DFT results

r2SCAN + Boltzmann transport with a constant relaxation time predicts that Lu2Au2In in P4/mbm (r2SCAN structure) (remark: this method missed its lab check on Hall coefficients for a constant mean free path; so anisotropic that a polycrystal's value can lie far from the mean) has an initial slope dρ_H/dB of the ordinary Hall resistivity for B ∥ a at 295 K (negative if electron-like) of 0.976 ×10⁻¹⁰ m³/C, a RH (ordinary, B → 0, B ∥ c, T = 295 K, negative if electron-like) of -1.42 ×10⁻¹⁰ m³/C and a direction-averaged initial slope dρ_H/dB of the ordinary Hall resistivity at 295 K (negative if electron-like) of 0.178 ×10⁻¹⁰ m³/C.